Simulation summary

monoclinic hafnium oxide in P2<sub>1</sub>/c, Ti–N complex (Ti<sub>Hf</sub>–N<sub>i</sub>), spin-polarized, total moment 0 μB at charge state +1 and 1 μB at charge state 0, not the lowest-energy structure but a metastable one at charge state +1
functional: DFT-HSE06
remark: one charge is never the lowest (negative U); the host also self-traps holes; such energies were too low in their lab check
vertical optical emission energy, defect to valence band, charge 0 before capture: 0.50 eV
vertical photoionization energy for hole emission from charge state +1: 3.05 eV